Simulation summary

Calculations on the Oᵢ–Oᵢ pair in baddeleyite-type HfO₂ (charge +2, C1 symmetry, atom: the defect's O with the shorter distance to its nearest O, with 2 O and 2 Hf as neighbours) with DFT (r2SCAN) yield a largest principal self-force constant with all other atoms frozen of 22.9 eV/Å², an intermediate principal value of the onsite force-constant tensor Φii (all other atoms clamped) of 15.0 eV/Å² and a self-force constant along the softest principal axis with the rest of the lattice frozen of 7.67 eV/Å².

Calculations on the Zr_Al–Hᵢ pair in α-Al₂O₃ (R3̄c, no. 167) (charge 0, C3 symmetry, local vibrational mode: the 2nd highest of 2, 2-fold degenerate) with HSE06 at r²SCAN's lattice yield a harmonic vibrational wavenumber of 1187 cm-1.

Calculations on B_O in Si₂ON₂ (Cmc2₁, no. 36) with DFT (r2SCAN) yield a net atomic charge of B from Bader analysis, defect charge state +3 of 2.25 e, a net atomic charge of B from Bader analysis, defect charge state +1 of -0.57 e, a net atomic charge of B from Bader analysis, defect charge state 0 of -1.38 e, a net atomic charge of B from Bader analysis, defect charge state -1 of -1.89 e and a net atomic charge of B from Bader analysis, defect charge state -2 of -2.27 e.

With transition-state theory on optB88-vdW//r²SCAN+rVV10, we obtain for the reaction [C2H3O2]* + Mo(C6H6)2 → [C2H3O2]Mo(C6H6)* + C6H6 at a full inhibitor layer of acetic acid (bound by AcOH + NH2* → C2H3O2* + NH3; 4.3 per nm²), less one molecule per cell, on NH₂/NH-terminated amorphous Si₃N₄ (4.3 NH₂/nm², 4.3 NH/nm²) (surface cell area 1.16 nm², p = 10 Pa) (remark: not checked against measurements; a structure isn't fully relaxed; from a constrained structure, not a true saddle; its edge-sharing tetrahedra may be unusually reactive; one patch of a glass that a learned potential made; the separated products may be too high; the slab has a lower form; the true top may be higher; with estimated vibrations) a log10 of the net turnover frequency in s⁻¹ at 150 °C, neglecting competing reactions of 2.4, a log10 of the net turnover frequency in s⁻¹ at 250 °C, neglecting competing reactions of 1.9 and a log10 of the net turnover frequency in s⁻¹ at 350 °C, neglecting competing reactions of 1.6.